At the r²SCAN+rVV10 level, Al0.75Sc0.25N (wurtzite), La content 16.7% of cation sites ((0001)-oriented film at 0% biaxial strain, single Al28Sc12La8N48 special quasirandom structure, monodomain) (remark: not checked against measurements) shows an e33 of 1.99 C/m2, an e31 of -0.68 C/m2, an e15 of -0.56 C/m2 and an effective e31 of a clamped film of -1.74 C/m2.
According to RPBE//rev-vdW-DF2, SiCl3N(CH3)2* → SiCl2N(CH3)2* + Cl* on the Si-terminated CoSi2(111) surface has an apparent activation energy relative to the gas-phase reactant of 1.69 eV.
According to r²SCAN+rVV10, a slab model of the monoclinic ZrO2 (111) surface (P21/c, free-standing, 2 cation layers) (2 F in place of one O, substitution density 4 per 49 Å² on each surface) (remark: not checked against measurements) has a surface stress σs parallel to the 7.33 Å side of the cell (+ tensile, − compressive) of -1.52 N/m, a tension-positive surface stress at right angles to the cell's 7.33 Å side of 0.42 N/m and an unsigned shear surface stress along the cell's 7.33 Å side of 0.84 N/m.
At the PBE0-D3(BJ)//ωB97X-D3(BJ) level, SiH2Cl2 + (CH3)3CNH2 → SiH2ClNHC(CH3)3 + HCl (gas-phase protonolysis) (remark: the same calculation in ωB97M-V missed its lab check on activation energies; the saddle lies below the separated products) shows a singlet TS enthalpy relative to isolated reactants (T = 298 K) of 3.5 kJ mol⁻¹.